free-standing (101)-oriented anatase TiO2 film (I41/amd, 5 cation layers thick), clean surface | HSE06 on r2SCAN+rVV10 geometries (remark: not checked against measurements; these methods wrongly put other TiO2 phases below rutile) | energy with the rutile-structured bulk (P42/mnm) taken as zero: 52.5 meV per cation | E_bulk(parent crystal) − E_bulk(rutile, P42/mnm): -91.7 meV per cation